Relaxed structures from a DFT study of SF6 adsorbed on θ-TaN(0001), with a full layer of NH in the places of the next N

They can include metastable forms and reference structures, such as a clean host or a free molecule. Learned potentials proposed many of the starting structures, and made any amorphous part.

A slab (F6H12N48STa48), relaxed in r2SCAN+rVV10 with the first 36 atoms held:
115
Lattice="10.1499 0 0 -5.0749 8.79 0 0 0 32" pbc="T T F"
Ta 0 0 5
Ta 5.075 0 5
Ta 2.537 1.465 5
Ta 7.612 1.465 5
Ta 0 2.93 5
Ta 5.075 2.93 5
Ta -2.537 4.395 5
Ta 2.537 4.395 5
Ta 0 5.86 5
Ta 5.075 5.86 5
Ta -2.537 7.325 5
Ta 2.537 7.325 5
N 3.383 0 6.44
N 8.458 0 6.44
N 0.846 1.465 6.44
N 5.921 1.465 6.44
N -1.692 2.93 6.44
N 3.383 2.93 6.44
N 0.846 4.395 6.44
N 5.921 4.395 6.44
N -1.692 5.86 6.44
N 3.383 5.86 6.44
N -4.229 7.325 6.44
N 0.846 7.325 6.44
Ta 0 0 7.88
Ta 5.075 0 7.88
Ta 2.537 1.465 7.88
Ta 7.612 1.465 7.88
Ta 0 2.93 7.88
Ta 5.075 2.93 7.88
Ta -2.537 4.395 7.88
Ta 2.537 4.395 7.88
Ta 0 5.86 7.88
Ta 5.075 5.86 7.88
Ta -2.537 7.325 7.88
Ta 2.537 7.325 7.88
N 3.383 0 9.313
N 8.458 -0.001 9.313
N 0.845 1.465 9.313
N 5.92 1.464 9.313
N -1.692 2.929 9.313
N 3.383 2.929 9.313
N 0.845 4.395 9.313
N 5.921 4.395 9.313
N -1.692 5.86 9.313
N 3.383 5.86 9.313
N -4.229 7.324 9.313
N 0.845 7.324 9.313
Ta 2.536 1.464 10.77
Ta 7.611 1.463 10.77
Ta -0.001 2.929 10.77
Ta 5.074 2.929 10.77
Ta 2.537 4.394 10.77
Ta 7.612 4.394 10.77
Ta -0.001 5.859 10.77
Ta 5.074 5.859 10.77
Ta -2.538 7.324 10.77
Ta 2.536 7.323 10.77
Ta -0.001 8.788 10.77
Ta 5.074 8.789 10.77
N 3.382 0 12.175
N 0.845 1.464 12.175
N 5.92 1.464 12.175
N 3.383 2.929 12.175
N 8.457 2.929 12.175
N 0.846 4.394 12.175
N 5.921 4.394 12.175
N -1.693 5.86 12.175
N 3.383 5.859 12.175
N 0.845 7.324 12.175
N 5.92 7.325 12.175
N 3.382 8.788 12.175
Ta 2.536 1.464 13.638
Ta 7.61 1.461 13.635
Ta -0.002 2.929 13.638
Ta 5.074 2.928 13.638
Ta 2.538 4.393 13.635
Ta 7.612 4.393 13.638
Ta -0.002 5.857 13.638
Ta 5.075 5.858 13.638
Ta -2.54 7.325 13.635
Ta 2.536 7.322 13.638
Ta -0.002 8.788 13.638
Ta 5.073 8.789 13.638
N 3.383 0.001 14.871
N 8.458 0.001 14.872
N 0.846 1.466 14.873
N 5.921 1.466 14.872
N 3.384 2.931 14.872
N 8.456 2.927 14.868
N 0.85 4.396 14.868
N 5.921 4.396 14.873
N -1.693 5.864 14.867
N 3.384 5.861 14.871
N -4.229 7.326 14.872
N 0.846 7.326 14.873
H 3.385 0.006 15.883
H 8.46 0.007 15.883
H 0.849 1.471 15.885
H 5.925 1.471 15.884
H 3.388 2.938 15.884
H 8.448 2.915 15.878
H 0.873 4.401 15.877
H 5.925 4.402 15.885
H -1.701 5.889 15.877
H 3.388 5.865 15.883
H -4.225 7.333 15.883
H 0.85 7.333 15.885
F -0.211 3.297 17.834
F -2.136 4.421 17.826
F -0.201 5.526 17.833
S -0.853 4.415 18.742
F -1.505 3.305 19.648
F -1.494 5.532 19.648
F 0.429 4.409 19.656

A slab (F6H12N48STa48), relaxed in r2SCAN+rVV10 with the first 36 atoms held:
115
Lattice="10.1499 0 0 -5.0749 8.79 0 0 0 32" pbc="T T F"
Ta 0 0 5
Ta 5.075 0 5
Ta 2.537 1.465 5
Ta 7.612 1.465 5
Ta 0 2.93 5
Ta 5.075 2.93 5
Ta -2.537 4.395 5
Ta 2.537 4.395 5
Ta 0 5.86 5
Ta 5.075 5.86 5
Ta -2.537 7.325 5
Ta 2.537 7.325 5
N 3.383 0 6.44
N 8.458 0 6.44
N 0.846 1.465 6.44
N 5.921 1.465 6.44
N -1.692 2.93 6.44
N 3.383 2.93 6.44
N 0.846 4.395 6.44
N 5.921 4.395 6.44
N -1.692 5.86 6.44
N 3.383 5.86 6.44
N -4.229 7.325 6.44
N 0.846 7.325 6.44
Ta 0 0 7.88
Ta 5.075 0 7.88
Ta 2.537 1.465 7.88
Ta 7.612 1.465 7.88
Ta 0 2.93 7.88
Ta 5.075 2.93 7.88
Ta -2.537 4.395 7.88
Ta 2.537 4.395 7.88
Ta 0 5.86 7.88
Ta 5.075 5.86 7.88
Ta -2.537 7.325 7.88
Ta 2.537 7.325 7.88
N 3.383 0 9.313
N 8.458 -0.001 9.313
N 0.845 1.464 9.313
N 5.92 1.464 9.313
N -1.692 2.929 9.313
N 3.383 2.929 9.313
N 0.845 4.395 9.313
N 5.92 4.395 9.313
N -1.692 5.86 9.313
N 3.383 5.86 9.313
N -4.229 7.324 9.313
N 0.845 7.324 9.313
Ta 2.536 1.464 10.77
Ta 7.611 1.463 10.77
Ta -0.001 2.929 10.77
Ta 5.074 2.929 10.77
Ta 2.536 4.394 10.77
Ta 7.612 4.394 10.77
Ta -0.001 5.859 10.77
Ta 5.074 5.859 10.77
Ta -2.538 7.324 10.77
Ta 2.536 7.323 10.77
Ta -0.001 8.789 10.77
Ta 5.074 8.789 10.77
N 3.382 0 12.175
N 0.845 1.464 12.175
N 5.92 1.464 12.175
N 3.383 2.929 12.175
N 8.457 2.929 12.175
N 0.845 4.394 12.175
N 5.92 4.394 12.175
N -1.692 5.859 12.175
N 3.383 5.859 12.175
N 0.845 7.324 12.175
N 5.92 7.324 12.175
N 3.383 8.789 12.175
Ta 2.535 1.464 13.638
Ta 7.611 1.462 13.638
Ta -0.002 2.928 13.637
Ta 5.074 2.928 13.638
Ta 2.537 4.394 13.637
Ta 7.611 4.392 13.637
Ta -0.001 5.858 13.64
Ta 5.074 5.858 13.638
Ta -2.539 7.324 13.637
Ta 2.537 7.322 13.637
Ta -0.002 8.788 13.637
Ta 5.074 8.788 13.638
N 3.383 0.001 14.871
N 8.458 0.001 14.872
N 0.846 1.466 14.872
N 5.921 1.465 14.872
N -1.692 2.931 14.872
N 3.383 2.931 14.872
N 0.847 4.393 14.869
N 5.921 4.396 14.872
N -1.694 5.861 14.868
N 3.384 5.861 14.872
N -4.229 7.326 14.872
N 0.847 7.329 14.869
H 3.387 0.007 15.883
H 8.462 0.006 15.884
H 0.849 1.472 15.884
H 5.924 1.471 15.884
H -1.689 2.936 15.884
H 3.387 2.937 15.884
H 0.858 4.385 15.879
H 5.925 4.401 15.884
H -1.71 5.867 15.878
H 3.387 5.867 15.884
H -4.225 7.332 15.884
H 0.859 7.35 15.879
F -0.693 4.782 17.882
F 1.248 5.88 17.864
F -0.673 7.012 17.876
S -0.032 5.893 18.786
F 0.609 4.776 19.691
F -1.311 5.907 19.704
F 0.629 7.004 19.686

A slab (F6H12N48STa48), relaxed in r2SCAN+rVV10 with the first 36 atoms held:
115
Lattice="10.1499 0 0 -5.0749 8.79 0 0 0 32" pbc="T T F"
Ta 0 0 5
Ta 5.075 0 5
Ta 2.537 1.465 5
Ta 7.612 1.465 5
Ta 0 2.93 5
Ta 5.075 2.93 5
Ta -2.537 4.395 5
Ta 2.537 4.395 5
Ta 0 5.86 5
Ta 5.075 5.86 5
Ta -2.537 7.325 5
Ta 2.537 7.325 5
N 3.383 0 6.44
N 8.458 0 6.44
N 0.846 1.465 6.44
N 5.921 1.465 6.44
N -1.692 2.93 6.44
N 3.383 2.93 6.44
N 0.846 4.395 6.44
N 5.921 4.395 6.44
N -1.692 5.86 6.44
N 3.383 5.86 6.44
N -4.229 7.325 6.44
N 0.846 7.325 6.44
Ta 0 0 7.88
Ta 5.075 0 7.88
Ta 2.537 1.465 7.88
Ta 7.612 1.465 7.88
Ta 0 2.93 7.88
Ta 5.075 2.93 7.88
Ta -2.537 4.395 7.88
Ta 2.537 4.395 7.88
Ta 0 5.86 7.88
Ta 5.075 5.86 7.88
Ta -2.537 7.325 7.88
Ta 2.537 7.325 7.88
N 3.383 -0.001 9.313
N 8.458 -0.001 9.313
N 0.845 1.465 9.313
N 5.92 1.464 9.313
N -1.692 2.929 9.313
N 3.383 2.929 9.313
N 0.845 4.394 9.313
N 5.92 4.395 9.313
N -1.692 5.86 9.313
N 3.383 5.86 9.313
N -4.229 7.324 9.313
N 0.846 7.324 9.313
Ta 2.536 1.463 10.77
Ta 7.611 1.464 10.77
Ta -0.001 2.929 10.77
Ta 5.074 2.928 10.77
Ta 2.537 4.394 10.77
Ta 7.611 4.394 10.77
Ta -0.001 5.859 10.77
Ta 5.074 5.859 10.77
Ta -2.538 7.323 10.77
Ta 2.537 7.324 10.77
Ta -0.001 8.788 10.77
Ta 5.074 8.789 10.77
N 8.457 -0.001 12.175
N 0.845 1.464 12.175
N 5.92 1.464 12.175
N 3.382 2.929 12.175
N 8.457 2.929 12.175
N 0.846 4.394 12.175
N 5.92 4.394 12.175
N -1.692 5.859 12.175
N 3.383 5.859 12.175
N 0.846 7.324 12.175
N 5.92 7.324 12.175
N -1.693 8.789 12.175
Ta 10.148 -0.001 13.636
Ta 2.536 1.462 13.638
Ta 7.611 1.464 13.638
Ta -0.002 2.929 13.638
Ta 5.073 2.927 13.636
Ta 2.537 4.393 13.638
Ta 7.611 4.394 13.638
Ta 0 5.858 13.636
Ta 5.074 5.858 13.638
Ta -2.539 7.322 13.638
Ta 2.537 7.323 13.638
Ta -0.002 8.787 13.639
N 3.383 0 14.873
N 8.459 0.001 14.872
N 0.846 1.466 14.872
N 5.921 1.466 14.872
N -1.692 2.931 14.873
N 3.384 2.931 14.872
N 0.846 4.396 14.872
N 5.92 4.393 14.868
N -1.689 5.861 14.868
N 3.384 5.861 14.873
N -4.23 7.328 14.868
N 0.846 7.325 14.872
H 3.386 0.006 15.885
H 8.463 0.007 15.883
H 0.848 1.47 15.884
H 5.923 1.472 15.883
H -1.688 2.937 15.885
H 3.388 2.936 15.883
H 0.849 4.403 15.884
H 5.914 4.384 15.878
H -1.669 5.867 15.878
H 3.387 5.866 15.885
H -4.235 7.348 15.878
H 0.849 7.33 15.884
F 7.41 4.74 17.877
F 5.479 5.855 17.878
F -2.739 6.969 17.883
S 6.765 5.852 18.791
F 6.121 4.736 19.695
F -2.099 5.849 19.7
F 6.122 6.964 19.701

A slab (F6H12N48STa48), relaxed in r2SCAN+rVV10 with the first 36 atoms held:
115
Lattice="10.1499 0 0 -5.0749 8.79 0 0 0 32" pbc="T T F"
Ta 0 0 5
Ta 5.075 0 5
Ta 2.537 1.465 5
Ta 7.612 1.465 5
Ta 0 2.93 5
Ta 5.075 2.93 5
Ta -2.537 4.395 5
Ta 2.537 4.395 5
Ta 0 5.86 5
Ta 5.075 5.86 5
Ta -2.537 7.325 5
Ta 2.537 7.325 5
N 3.383 0 6.44
N 8.458 0 6.44
N 0.846 1.465 6.44
N 5.921 1.465 6.44
N -1.692 2.93 6.44
N 3.383 2.93 6.44
N 0.846 4.395 6.44
N 5.921 4.395 6.44
N -1.692 5.86 6.44
N 3.383 5.86 6.44
N -4.229 7.325 6.44
N 0.846 7.325 6.44
Ta 0 0 7.88
Ta 5.075 0 7.88
Ta 2.537 1.465 7.88
Ta 7.612 1.465 7.88
Ta 0 2.93 7.88
Ta 5.075 2.93 7.88
Ta -2.537 4.395 7.88
Ta 2.537 4.395 7.88
Ta 0 5.86 7.88
Ta 5.075 5.86 7.88
Ta -2.537 7.325 7.88
Ta 2.537 7.325 7.88
N 3.383 -0.001 9.313
N 8.458 -0.001 9.313
N 0.845 1.464 9.313
N 5.92 1.464 9.313
N -1.692 2.93 9.313
N 3.383 2.929 9.313
N 0.846 4.395 9.313
N 5.921 4.395 9.313
N -1.692 5.859 9.313
N 3.383 5.86 9.313
N -4.229 7.325 9.313
N 0.846 7.324 9.313
Ta 2.537 1.464 10.77
Ta 7.611 1.464 10.77
Ta -0.001 2.929 10.77
Ta 5.074 2.929 10.77
Ta 2.537 4.394 10.77
Ta 7.612 4.394 10.77
Ta -0.001 5.859 10.77
Ta 5.074 5.859 10.77
Ta -2.538 7.324 10.77
Ta 2.537 7.324 10.77
Ta -0.001 8.789 10.77
Ta 5.074 8.789 10.77
N 3.383 -0.001 12.175
N 0.845 1.464 12.175
N 5.92 1.464 12.175
N 3.383 2.929 12.175
N 8.458 2.929 12.175
N 0.846 4.394 12.175
N 5.92 4.394 12.175
N -1.692 5.859 12.175
N 3.383 5.859 12.175
N 0.845 7.324 12.175
N 5.92 7.325 12.175
N 3.383 8.789 12.175
Ta 2.536 1.463 13.638
Ta 7.611 1.463 13.637
Ta -0.001 2.929 13.637
Ta 5.074 2.928 13.637
Ta 2.537 4.393 13.638
Ta 7.611 4.393 13.64
Ta 0 5.857 13.636
Ta 5.074 5.859 13.637
Ta -2.54 7.324 13.636
Ta 2.536 7.323 13.638
Ta -0.002 8.788 13.638
Ta 5.073 8.789 13.638
N 3.384 0 14.872
N 8.459 0.001 14.872
N 0.846 1.466 14.872
N 5.921 1.466 14.872
N -1.69 2.929 14.869
N 3.384 2.931 14.872
N 0.846 4.396 14.871
N 5.919 4.396 14.87
N -1.689 5.864 14.868
N 3.384 5.861 14.872
N -4.229 7.326 14.871
N 0.846 7.326 14.872
H 3.386 0.006 15.884
H 8.461 0.007 15.884
H 0.85 1.472 15.884
H 5.924 1.472 15.884
H -1.679 2.92 15.88
H 3.388 2.936 15.884
H 0.851 4.402 15.883
H 5.906 4.401 15.88
H -1.676 5.888 15.877
H 3.387 5.867 15.884
H -4.225 7.333 15.883
H 0.849 7.33 15.884
F 7.015 3.343 17.903
F -1.205 4.461 17.855
F -3.139 5.573 17.861
S -2.48 4.477 18.785
F -1.823 3.381 19.705
F 6.395 4.492 19.71
F -1.826 5.609 19.662

A slab (F6H12N48STa48), relaxed in r2SCAN+rVV10 with the first 36 atoms held:
115
Lattice="10.1499 0 0 -5.0749 8.79 0 0 0 32" pbc="T T F"
Ta 0 0 5
Ta 5.075 0 5
Ta 2.537 1.465 5
Ta 7.612 1.465 5
Ta 0 2.93 5
Ta 5.075 2.93 5
Ta -2.537 4.395 5
Ta 2.537 4.395 5
Ta 0 5.86 5
Ta 5.075 5.86 5
Ta -2.537 7.325 5
Ta 2.537 7.325 5
N 3.383 0 6.44
N 8.458 0 6.44
N 0.846 1.465 6.44
N 5.921 1.465 6.44
N -1.692 2.93 6.44
N 3.383 2.93 6.44
N 0.846 4.395 6.44
N 5.921 4.395 6.44
N -1.692 5.86 6.44
N 3.383 5.86 6.44
N -4.229 7.325 6.44
N 0.846 7.325 6.44
Ta 0 0 7.88
Ta 5.075 0 7.88
Ta 2.537 1.465 7.88
Ta 7.612 1.465 7.88
Ta 0 2.93 7.88
Ta 5.075 2.93 7.88
Ta -2.537 4.395 7.88
Ta 2.537 4.395 7.88
Ta 0 5.86 7.88
Ta 5.075 5.86 7.88
Ta -2.537 7.325 7.88
Ta 2.537 7.325 7.88
N 8.462 -0.001 9.309
N 0.844 1.46 9.308
N 5.923 1.468 9.305
N -1.699 2.941 9.327
N 3.38 2.932 9.309
N 0.841 4.395 9.305
N 5.934 4.394 9.328
N -1.699 5.848 9.327
N 3.38 5.856 9.309
N -4.227 7.32 9.306
N 0.843 7.329 9.31
N -1.687 8.789 9.31
Ta 5.082 0.013 10.759
Ta 2.537 1.464 10.757
Ta 7.623 1.463 10.761
Ta -0.004 2.919 10.759
Ta 5.068 2.939 10.761
Ta 2.522 4.395 10.757
Ta -0.004 5.87 10.762
Ta 5.068 5.852 10.761
Ta -2.527 7.326 10.763
Ta 2.538 7.326 10.757
Ta -5.068 8.778 10.758
Ta -2.537 4.395 10.892
N 8.506 2.846 12.144
N 8.463 0.001 12.167
N 0.844 1.458 12.165
N 5.935 1.489 12.182
N 3.373 2.931 12.164
N 0.817 4.394 12.177
N 5.821 4.393 12.154
N -1.644 5.939 12.154
N 3.377 5.858 12.165
N -4.215 7.3 12.179
N 0.845 7.335 12.165
N -1.686 8.788 12.166
Ta 5.092 0.03 13.624
Ta 2.535 1.46 13.609
Ta 7.664 1.455 13.617
Ta -0.012 2.877 13.611
Ta 5.017 2.956 13.611
Ta 2.501 4.395 13.617
Ta 5.017 5.829 13.613
Ta -0.001 5.918 13.617
Ta -2.483 7.344 13.618
Ta 2.536 7.33 13.61
Ta -5.058 8.761 13.621
N 0.85 1.447 14.849
N 5.968 1.56 14.828
N 3.347 2.929 14.849
N 0.747 4.394 14.821
N 3.352 5.857 14.848
N 5.971 7.226 14.821
N 3.395 0.014 14.855
N 0.859 7.349 14.854
N 3.395 8.781 14.851
N -1.654 2.922 15.019
N 5.767 4.383 15.07
N -1.612 5.919 15.061
H 6.002 1.615 15.84
H -1.335 2.327 15.785
H 0.69 4.391 15.834
H 5.079 4.362 15.832
H -1.305 6.548 15.806
H -4.12 7.151 15.83
H 3.312 0.025 15.864
H 0.892 1.514 15.859
H 3.38 2.892 15.861
Ta 7.511 4.443 15.898
H 3.393 5.891 15.858
H 0.906 7.287 15.863
H 3.321 8.775 15.861
F -3.089 5.786 17.284
F 7.663 3.396 17.49
F 4.318 4.44 17.696
F 4.64 6.652 17.997
S 5.092 5.447 18.889
F 3.786 5.296 19.741
F 5.654 6.537 19.982

A slab (F6H12N48STa48), relaxed in r2SCAN+rVV10 with the first 36 atoms held:
115
Lattice="10.1499 0 0 -5.0749 8.79 0 0 0 32" pbc="T T F"
Ta 0 0 5
Ta 5.075 0 5
Ta 2.537 1.465 5
Ta 7.612 1.465 5
Ta 0 2.93 5
Ta 5.075 2.93 5
Ta -2.537 4.395 5
Ta 2.537 4.395 5
Ta 0 5.86 5
Ta 5.075 5.86 5
Ta -2.537 7.325 5
Ta 2.537 7.325 5
N 3.383 0 6.44
N 8.458 0 6.44
N 0.846 1.465 6.44
N 5.921 1.465 6.44
N -1.692 2.93 6.44
N 3.383 2.93 6.44
N 0.846 4.395 6.44
N 5.921 4.395 6.44
N -1.692 5.86 6.44
N 3.383 5.86 6.44
N -4.229 7.325 6.44
N 0.846 7.325 6.44
Ta 0 0 7.88
Ta 5.075 0 7.88
Ta 2.537 1.465 7.88
Ta 7.612 1.465 7.88
Ta 0 2.93 7.88
Ta 5.075 2.93 7.88
Ta -2.537 4.395 7.88
Ta 2.537 4.395 7.88
Ta 0 5.86 7.88
Ta 5.075 5.86 7.88
Ta -2.537 7.325 7.88
Ta 2.537 7.325 7.88
N 8.462 -0.001 9.31
N 0.843 1.46 9.309
N 5.923 1.468 9.305
N -1.699 2.941 9.328
N 3.38 2.932 9.309
N 0.841 4.394 9.306
N 5.934 4.394 9.328
N -1.699 5.848 9.327
N 3.38 5.856 9.309
N -4.227 7.321 9.306
N 0.843 7.329 9.31
N -1.688 8.789 9.31
Ta 5.082 0.012 10.759
Ta 2.537 1.464 10.757
Ta 7.623 1.464 10.762
Ta -0.004 2.919 10.76
Ta 5.068 2.938 10.761
Ta 2.522 4.395 10.757
Ta -0.004 5.87 10.761
Ta 5.068 5.851 10.761
Ta -2.527 7.326 10.762
Ta 2.538 7.326 10.757
Ta -5.068 8.777 10.759
Ta -2.537 4.395 10.892
N -1.643 2.845 12.149
N -1.644 5.939 12.15
N 8.463 -0.001 12.168
N 0.845 1.456 12.165
N 5.935 1.488 12.182
N 3.375 2.931 12.164
N 0.818 4.394 12.176
N 5.821 4.393 12.153
N 3.375 5.857 12.164
N -4.215 7.3 12.18
N 0.843 7.333 12.164
N -1.685 8.787 12.166
Ta 5.091 0.029 13.623
Ta 7.665 1.45 13.619
Ta 2.537 1.459 13.608
Ta -0.007 2.873 13.614
Ta 5.021 2.957 13.61
Ta 2.501 4.394 13.619
Ta 5.02 5.829 13.61
Ta -0.008 5.913 13.615
Ta -2.484 7.337 13.619
Ta 2.534 7.327 13.608
Ta 5.092 8.758 13.624
N 5.969 1.559 14.826
N 0.748 4.391 14.813
N 5.968 7.225 14.823
N 3.394 0.011 14.852
N 0.856 1.442 14.851
N 3.352 2.929 14.851
N 3.353 5.857 14.851
N 0.855 7.344 14.851
N 3.394 8.774 14.852
N -1.633 2.888 15.044
N -1.638 5.899 15.04
N 5.785 4.397 15.062
H 6.02 1.634 15.836
H -1.304 2.284 15.801
H 0.658 4.396 15.82
H 5.08 4.379 15.805
H -1.307 6.512 15.787
H -4.122 7.145 15.832
H 3.313 0.012 15.862
H 0.895 1.516 15.86
H 3.378 2.852 15.86
Ta 7.525 4.383 15.921
H 3.385 5.935 15.86
H 0.891 7.276 15.861
H 3.312 8.772 15.861
F 7.109 3.187 17.387
F -0.722 4.444 17.393
F -3.006 5.722 17.362
F -0.742 6.479 18.476
S -1.286 5.118 19.008
F 0.072 4.587 19.579
F -1.631 5.836 20.427

A slab (F6H12N48STa48), relaxed in rev-vdW-DF2 with the first 36 atoms held:
115
Lattice="10.1844 0 0 -5.0922 8.8199 0 0 0 32.1088" pbc="T T F"
Ta 0 0 5.017
Ta 5.092 0 5.017
Ta 2.546 1.47 5.017
Ta 7.638 1.47 5.017
Ta 0 2.94 5.017
Ta 5.092 2.94 5.017
Ta -2.546 4.41 5.017
Ta 2.546 4.41 5.017
Ta 0 5.88 5.017
Ta 5.092 5.88 5.017
Ta -2.546 7.35 5.017
Ta 2.546 7.35 5.017
N 3.394 0 6.462
N 8.487 0 6.462
N 0.849 1.47 6.462
N 5.941 1.47 6.462
N -1.698 2.94 6.462
N 3.395 2.94 6.462
N 0.849 4.41 6.462
N 5.941 4.41 6.462
N -1.698 5.88 6.462
N 3.394 5.88 6.462
N -4.243 7.35 6.462
N 0.849 7.35 6.462
Ta 0 0 7.907
Ta 5.092 0 7.907
Ta 2.546 1.47 7.907
Ta 7.638 1.47 7.907
Ta 0 2.94 7.907
Ta 5.092 2.94 7.907
Ta -2.546 4.41 7.907
Ta 2.546 4.41 7.907
Ta 0 5.88 7.907
Ta 5.092 5.88 7.907
Ta -2.546 7.35 7.907
Ta 2.546 7.35 7.907
N 3.395 0 9.345
N 8.486 0 9.345
N 0.849 1.47 9.345
N 5.941 1.47 9.345
N -1.697 2.939 9.345
N 3.394 2.94 9.345
N 0.848 4.41 9.345
N 5.941 4.409 9.344
N -1.697 5.88 9.344
N 3.394 5.88 9.345
N -4.244 7.35 9.344
N 0.848 7.35 9.345
Ta 5.092 -0.001 10.807
Ta 10.184 -0.001 10.806
Ta 2.546 1.47 10.807
Ta 7.638 1.469 10.807
Ta 0 2.939 10.807
Ta 5.091 2.939 10.806
Ta 2.545 4.409 10.807
Ta 7.638 4.408 10.804
Ta 0 5.879 10.806
Ta 5.091 5.879 10.804
Ta -2.546 7.35 10.804
Ta 2.545 7.349 10.807
N 3.395 0 12.214
N 8.487 -0.001 12.216
N 0.849 1.469 12.216
N 5.941 1.47 12.216
N -1.697 2.939 12.214
N 3.395 2.941 12.216
N 0.848 4.41 12.216
N 5.941 4.41 12.211
N -1.698 5.88 12.211
N 3.394 5.88 12.214
N -4.244 7.35 12.211
N 0.848 7.35 12.216
Ta 5.092 0.001 13.685
Ta 2.547 1.47 13.685
Ta 7.639 1.468 13.685
Ta 0 2.937 13.685
Ta 5.092 2.94 13.682
Ta 2.544 4.41 13.685
Ta 7.638 4.408 13.676
Ta -0.001 5.879 13.682
Ta 5.09 5.879 13.676
Ta -2.546 7.35 13.676
Ta 2.544 7.348 13.685
Ta 5.092 8.818 13.682
N 8.489 -0.001 14.921
N 0.85 1.469 14.921
N 5.943 1.474 14.921
N -1.698 2.944 14.918
N 3.397 2.943 14.921
N 0.847 4.412 14.921
N 5.943 4.413 14.907
N -1.699 5.881 14.907
N 3.399 5.881 14.918
N -4.242 7.349 14.908
N 0.847 7.351 14.921
N -1.698 8.818 14.918
H 8.502 -0.001 15.942
H 0.85 1.462 15.942
H 5.943 1.488 15.942
H -1.72 2.99 15.939
H 3.41 2.951 15.942
H 0.84 4.423 15.942
H 5.961 4.447 15.928
H -1.731 5.883 15.928
H 3.445 5.885 15.94
H -4.221 7.324 15.929
H 0.841 7.347 15.942
H -1.72 8.781 15.939
F -2.66 4.693 17.759
F 5.435 5.836 17.767
F -2.715 7.073 17.766
S -3.373 5.864 18.759
F 6.167 4.682 19.684
F -2.028 5.893 19.684
F 6.114 7.01 19.691

A slab (F6H12N48STa48), relaxed in vdW-DF2 with the first 36 atoms held:
115
Lattice="10.427 0 0 -5.2135 9.03 0 0 0 32.8736" pbc="T T F"
Ta 0 0 5.137
Ta 5.214 0 5.137
Ta 2.606 1.505 5.137
Ta 7.82 1.505 5.137
Ta 0 3.01 5.137
Ta 5.214 3.01 5.137
Ta -2.606 4.515 5.137
Ta 2.606 4.515 5.137
Ta 0 6.02 5.137
Ta 5.213 6.02 5.137
Ta -2.606 7.525 5.137
Ta 2.606 7.525 5.137
N 3.475 0 6.616
N 8.689 0 6.616
N 0.869 1.505 6.616
N 6.083 1.505 6.616
N -1.738 3.01 6.616
N 3.475 3.01 6.616
N 0.869 4.515 6.616
N 6.083 4.515 6.616
N -1.738 6.02 6.616
N 3.475 6.02 6.616
N -4.345 7.525 6.616
N 0.869 7.525 6.616
Ta 0 0 8.095
Ta 5.214 0 8.095
Ta 2.606 1.505 8.095
Ta 7.82 1.505 8.095
Ta 0 3.01 8.095
Ta 5.214 3.01 8.095
Ta -2.606 4.515 8.095
Ta 2.606 4.515 8.095
Ta 0 6.02 8.095
Ta 5.213 6.02 8.095
Ta -2.606 7.525 8.095
Ta 2.606 7.525 8.095
N 3.476 0 9.565
N 8.688 0 9.568
N 0.868 1.504 9.567
N 6.083 1.504 9.567
N -1.737 3.008 9.568
N 3.475 3.01 9.567
N 0.87 4.512 9.566
N 6.082 4.515 9.565
N -1.738 6.019 9.565
N 3.474 6.02 9.567
N 0.87 7.525 9.565
N 6.08 7.526 9.566
Ta 5.215 0.001 11.063
Ta 10.424 0 11.068
Ta 2.607 1.506 11.064
Ta 7.819 1.507 11.07
Ta 0 3.008 11.068
Ta 5.214 3.01 11.061
Ta 2.61 4.514 11.067
Ta 7.82 4.513 11.06
Ta 0.001 6.017 11.058
Ta 5.212 6.02 11.061
Ta -2.609 7.523 11.058
Ta 2.608 7.526 11.067
N 8.684 0.004 12.515
N 0.87 1.503 12.51
N 6.08 1.508 12.507
N -1.741 3.014 12.513
N 3.48 3.01 12.505
N 0.874 4.511 12.506
N 6.083 4.516 12.458
N -1.742 6.016 12.49
N 3.479 6.019 12.51
N 0.868 7.523 12.499
N 6.081 7.521 12.501
N -1.74 9.023 12.5
Ta 10.411 0.009 14.02
Ta 2.607 1.495 14.01
Ta 7.812 1.522 14.023
Ta 0.012 3 14.023
Ta 5.229 3.031 14.042
Ta 2.622 4.511 14.017
Ta 7.785 4.519 14.049
Ta 0.013 6.01 13.987
Ta 5.221 6.012 14.044
Ta -2.617 7.504 13.992
Ta 2.598 7.535 14.02
Ta -0.002 9.018 14.012
N 3.452 2.993 15.248
N 0.869 4.523 15.248
N 6.074 4.517 15.17
N -1.702 6.04 15.21
N 0.858 7.514 15.23
N -4.334 7.564 15.24
N -1.742 9.024 15.217
N 8.683 0.006 15.263
N 0.879 1.496 15.258
N 6.071 1.476 15.252
N -1.71 3.005 15.26
N 3.445 6.031 15.255
H -1.565 6.105 16.228
H 0.74 7.411 16.243
H -1.849 8.912 16.232
H 6.007 1.448 16.269
H 0.921 1.473 16.275
H 3.478 3 16.268
H -1.707 3.054 16.278
H 0.823 4.629 16.262
H 3.469 6.01 16.275
H -4.199 7.58 16.255
H 3.471 9.021 16.281
H 5.447 4.493 16.835
F 4.915 4.442 17.634
F -0.33 6.393 17.673
F -2.612 8.084 17.72
F -0.298 8.821 18.054
S -1.114 7.711 18.971
F 0.256 7.522 19.93
F -1.675 8.947 19.957
